SrTiO3 (perovskite, 8 f.u. cell, 1 Ga in place of Ti, 1 F in place of O), most stable configuration found, stress-free, Pm symmetry, pseudocubic setting (a ≤ b ≤ c); LDA (remark: the same calculation in r2SCAN+rVV10 missed its lab check; the cell is polar, so this may be a frozen ferroelectric's response; omits the quantum motion that keeps real SrTiO3 non-polar); Δε_soft/ε_ion along c: 0.18